Calculated properties

Within r2SCAN ΔSCF, a Ga atom (with a share of the trapped electrons; neighbours O at 1.88, 1.89 and 2.01 Å; nearest metal In at 2.80 Å; 1.45 Å from the defect) at an O vacancy (charge 0; the missing O was bonded to 2 In, 1 Ga and 1 Zn; nearest metals Ga at 1.4 Å, In at 2.0 Å, In at 2.2 Å, Zn at 2.6 Å and Ga at 3.2 Å) in amorphous In-Ga-Zn-O (In:Ga:Zn = 3:1:1) (remark: not checked against measurements; a learned potential made the glass; it may ionize in a larger cell) is found to have an EB(Ga 2p) − ⟨EB(Ga 2p, defect-free film)⟩ of -0.66 eV. Within PBEsol ΔSCF on r2SCAN geometries, a Sc–H defect pair (Sc_Ga–H_i) in hexagonal gallium nitride (charge -1, atom: Ga with 1 H at 1.85 Å and 4 N at 1.95 to 2.02 Å, 1.9 Å from the defect) (remark: such values missed their lab check, which had only other elements) is found to have a ΔEB(Ga 2p) relative to the perfect crystal of -0.70 eV. Within LAK ΔSCF on r2SCAN geometries, a Ga atom (neighbours O at 1.85, 1.88, 1.90 and 1.94 Å; nearest metal Ga at 2.87 Å; 3.09 Å from the defect) at interstitial H (charge +1; as a hydroxyl; nearest metals Ga at 2.4 Å, Zn at 2.5 Å, Ga at 3.0 Å, Ga at 3.1 Å and Ga at 3.2 Å) in amorphous Ga-Zn oxide (Ga:Zn = 5:1) (remark: not checked against measurements; a learned potential made the glass; without the cell's charged background, about 0.2 eV higher per unit of positive charge) is found to have an EB(Ga 2p) − ⟨EB(Ga 2p, defect-free film)⟩ of 0.44 eV. Within PBEsol ΔSCF on HSE06 geometries, a Ga atom (bonded to 1 H at 1.54 Å and 3 N at 1.96 to 2.01 Å; bonded to the added H; 0.6 Å into the GaN from the interface at the Ga face (0001) of GaN) at an O vacancy with added H (charge -1; 0.9 Å into the amorphous SiO2 from the interface at the Ga face (0001) of GaN) in a stack of SiO2/GaN stack with interfaces on the polar GaN faces (remark: atoms' shifts narrowly missed their lab check; one small model of the interface; atoms move off their sites) is found to have an EB(Ga 2p) − ⟨EB⟩(Ga 2p inside defect-free GaN) of -0.85 eV, an initial-state contribution to the Ga 2p core-level shift relative to the mean line position inside defect-free GaN of -0.90 eV and a screening contribution to the Ga 2p core-level shift, referenced to the average inside the GaN without the defect of 0.05 eV. Within r2SCAN ΔSCF on HSE06 geometries, a Ga atom (bonded to 5 O at 1.85 to 2.03 Å; 3.6 Å from the defect's centre; 2.3 Å into the amorphous InGaZnO4 from the interface) at Sn on Ga's site with added H (charge +2; 1.1 Å into the amorphous InGaZnO4 from the interface) in a stack of a-Al2O3 on a-InGaZnO4 (remark: atoms' shifts narrowly missed their lab check; one small model of the interface; includes a wider rearrangement of the stack) is found to have a core-level shift (CLS) of Ga 2p from its mean binding energy inside the pristine (defect-free) amorphous InGaZnO4 of 0.27 eV. Within HSE06 ΔSCF on r2SCAN geometries, a Ga atom (with a share of the trapped electrons; neighbours O at 1.85, 1.99 and 2.05 Å; nearest metal Zn at 2.36 Å; 2.46 Å from the defect) at interstitial H (charge -1; as a hydroxyl; nearest metals Ga at 2.5 Å, Ga at 2.6 Å, Zn at 2.6 Å, Zn at 2.9 Å and Zn at 3.4 Å) in gallium zinc oxide (amorphous, 1 Ga per 1 Zn) (remark: not checked against measurements; a learned potential made the glass; metals trap two of the electrons; includes a lasting rearrangement of the glass; without the cell's charged background, about 0.2 eV higher per unit of positive charge) is found to have an EB(Ga 2p) − ⟨EB(Ga 2p, defect-free film)⟩ of -0.80 eV. A Ga atom (with a share of the trapped electrons; neighbours O at 1.88, 1.91 and 1.92 Å; nearest metal Zn at 2.56 Å; 1.56 Å from the defect) at an O vacancy (charge 0; the missing O was bonded to 1 Ga and 3 Zn; nearest metals Zn at 1.4 Å, Ga at 1.6 Å, Zn at 2.4 Å, Zn at 2.6 Å and Zn at 3.3 Å) in amorphous In-Ga-Zn-O (In:Ga:Zn = 1:3:6) was studied in r2SCAN ΔSCF (remark: not checked against measurements; a learned potential made the glass; includes a lasting rearrangement of the glass), where its EB(Ga 2p) − ⟨EB(Ga 2p, defect-free film)⟩ equals -0.75 eV. A Ga atom (neighbours O at 1.85, 1.88, 1.92, 1.94 and 2.23 Å; nearest metal Zn at 2.91 Å; 2.34 Å from the defect) at an O vacancy (charge +2; the missing O was bonded to 2 In and 1 Ga; nearest metals Ga at 2.3 Å, In at 2.5 Å, Zn at 2.6 Å, In at 2.9 Å and Zn at 3.2 Å) in non-crystalline InGaZnO4 formed by cooling at 3 kelvin per picosecond was studied in r2SCAN ΔSCF (remark: not checked against measurements; a learned potential made the glass; includes a lasting rearrangement of the glass; without the cell's charged background, about 0.2 eV higher per unit of positive charge), where its EB(Ga 2p) − ⟨EB(Ga 2p, defect-free film)⟩ equals 0.34 eV. Within LAK ΔSCF on r2SCAN geometries, a metal with a share of the trapped electrons at an O vacancy holding one H (charge -1; with two electrons trapped on metals) in glassy Ga2O3 (remark: not checked against measurements; a learned potential made the glass; without the cell's charged background, about 0.2 eV higher per unit of positive charge; some sites aren't minima in HSE06; some sites include a lasting rearrangement of the glass) is found to have a site-averaged Ga 2p CLS (52 Ga sites, site BE minus mean Ga BE in the defect-free film) of -0.52 eV, a Ga 2p BE shift vs. the defect-free film's Ga mean (lowest of 52 Ga sites) of -1.35 eV, a XPS binding-energy shift of Ga 2p from the gallium average in the defect-free film (highest value among 52 sites where the probed atom is Ga) of -0.02 eV, a ΔBE(Ga 2p) vs. the defect-free film's Ga mean, avg. of the 3 sites bonded to 2 O + 1 H of -0.31 eV, a mean Ga 2p core-level binding-energy shift over the 37 sites bonded to 3 O (relative to the Ga mean in the defect-free film) of -0.50 eV and a ΔBE(Ga 2p) vs. the defect-free film's Ga mean, avg. of the 4 sites bonded to 3 O + 1 H of -0.68 eV. A Ga atom (bonded to 3 O at 1.86 to 1.91 Å and 1 N at 1.87 Å; bonded to the added N; 2.6 Å into the amorphous InGaZnO4 from the interface) at an O vacancy with added N (charge -1; 1.3 Å into the amorphous InGaZnO4 from the interface) in a stack of a-SiO2 on a-InGaZnO4 was studied in PBEsol ΔSCF on HSE06 geometries (remark: atoms' shifts narrowly missed their lab check; one small model of the interface), where its Ga 2p core-level shift (CLS) referenced to the same atom in the defect-free cell equals -0.53 eV, its contribution of initial-state effects to the gallium 2p XPS shift compared with the same atom without the defect equals -0.33 eV and its core-hole screening contribution to the Ga 2p shift with respect to the same atom in the absence of the defect equals -0.20 eV. A Ga atom (bonded to 1 H at 1.81 Å and 4 N at 1.97 to 2.02 Å; bonded to the added H; 4.0 Å into the GaN from the interface at the N face (000-1) of GaN) at interstitial H (charge -1; 4.7 Å into the GaN from the interface at the N face (000-1) of GaN) in a stack of Si3N4/GaN stack with interfaces on the polar GaN faces was studied in HSE06 ΔSCF (remark: atoms' shifts narrowly missed their lab check; one small model of the interface), where its Ga 2p core-level shift (CLS) referenced to the same atom in the defect-free cell equals -0.70 eV. Within r2SCAN ΔSCF, a Ga atom (neighbours O at 1.86, 1.89, 1.97 and 2.16 Å; H at 1.65 Å; nearest metal In at 2.90 Å; 1.65 Å from the defect) at an O vacancy holding two H (charge 0; as two H on metals; the missing O was bonded to 2 In and 2 Ga; nearest metals Ga at 2.2 Å, Ga at 2.2 Å, In at 2.3 Å, In at 2.8 Å and In at 3.4 Å) in indium gallium oxide (amorphous, 1 In per 1 Ga) (remark: not checked against measurements; a learned potential made the glass) is found to have an EB(Ga 2p) − ⟨EB(Ga 2p, defect-free film)⟩ of -0.33 eV. Be on Ga's site in zinc-blende GaP (F-43m) (charge -1, atom: Ga with 4 P at 2.35 to 2.37 Å, 3.8 Å from the defect) was studied in HSE06 ΔSCF on r2SCAN geometries (remark: such values missed their lab check, which had only other elements; one k-point can split like atoms by about 0.3 eV), where its ΔEB(Ga 2p) relative to the perfect crystal equals -0.34 eV.